Computed values

| Compound | Space group | Theory | Result |
|---|---|---|---|
| Mn2MgSc6 | Immm | r2SCAN meta-GGA | Bader partial charge averaged over Sc sites 0.97 e; Bader partial charge averaged over Mg sites -0.89 e; Bader partial charge averaged over Mn sites -2.46 e |
| Pt3MnBa2Sb4 | P-4m2 | r2SCAN+rVV10 | Bader partial charge averaged over Ba sites 1.29 e; Bader partial charge averaged over Mn sites 0.67 e; Bader partial charge averaged over Pt sites -1.08 e; Bader partial charge averaged over Sb sites 0.00 e |
| Bi2Cs4O5 | Cm | r2SCAN+rVV10 | Bader partial charge averaged over Cs sites 0.82 e; Bader partial charge averaged over Bi sites 1.53 e; Bader partial charge averaged over O sites -1.27 e |
| ordered Ba0.5Sr2.5Ga2 | C2/m | r2SCAN meta-GGA | Bader partial charge averaged over Ba sites 1.00 e; Bader partial charge averaged over Sr sites 1.20 e; Bader partial charge averaged over Ga sites -1.75 e |
| ordered La3In0.8Al0.2 | P4/mmm | r2SCAN meta-GGA | Bader partial charge averaged over La sites 0.57 e; Bader partial charge averaged over In sites -1.72 e; Bader partial charge averaged over Al sites -1.63 e |
| Rh5Y4La | P4/mmm | r2SCAN meta-GGA | Bader partial charge averaged over La sites 1.29 e; Bader partial charge averaged over Y sites 1.62 e; Bader partial charge averaged over Rh sites -1.55 e |
| RuMnScSi2 | I-4m2 | r2SCAN meta-GGA | Bader partial charge averaged over Sc sites 1.63 e; Bader partial charge averaged over Mn sites 0.38 e; Bader partial charge averaged over Ru sites -1.16 e; Bader partial charge averaged over Si sites -0.42 e |
| In3Pt2Sr | Cmcm | r2SCAN meta-GGA | Bader partial charge averaged over Sr sites 1.36 e; Bader partial charge averaged over Pt sites -1.13 e; Bader partial charge averaged over In sites 0.30 e |
| Au2Ag2Pd | P-1 | r2SCAN meta-GGA | Bader partial charge averaged over Pd sites -0.06 e; Bader partial charge averaged over Ag sites 0.20 e; Bader partial charge averaged over Au sites -0.18 e |
| WO3 | P21/c | r2SCAN meta-GGA | Bader partial charge averaged over W sites 3.19 e; Bader partial charge averaged over O sites -1.06 e |
| AuRhFe | Cmcm | r2SCAN meta-GGA | Bader partial charge averaged over Fe sites 0.76 e; Bader partial charge averaged over Rh sites -0.29 e; Bader partial charge averaged over Au sites -0.47 e |
| Ni2Zr2Si3 | Cmcm | r2SCAN meta-GGA | Bader partial charge averaged over Zr sites 1.56 e; Bader partial charge averaged over Ni sites -0.57 e; Bader partial charge averaged over Si sites -0.66 e |